First-principles data

Crystal & Case & Method & Remark & Lower estimate of log10 of the relative uptake rate, Cu(111) vs. SiOCH, at T = 150 °C & Upper limit of log10 of the uptake rate on Cu(111) over that on SiOCH at 150 °C \\
\hline
bare Cu(111) versus methylated amorphous SiO2 (a model of SiOCH), with 2.8 Si-CH3 and 1.4 OH per nm² & initial uptake of bis(ethylcyclopentadienyl)ruthenium after the inhibitor butylphosphonic acid (100 Pa; a layer with a one-molecule gap in each cell wherever it stays, which leaves SiOCH with none), precursor at 10 Pa & transition-state theory on optB88-vdW//r2SCAN+rVV10 (no better than guessing on published processes) & r2SCAN+rVV10 missed its lab check on sticking probabilities; first steps on ideal surfaces, not a film's selectivity; one patch of a glass that a learned potential made; the limits are for a further step that takes 1 s or no time; the slab may have a lower form; this approach missed its lab check on selectivity; uptake on Cu(111) is rough; uptake on SiOCH may be too high & -14.4 & -10.7 \\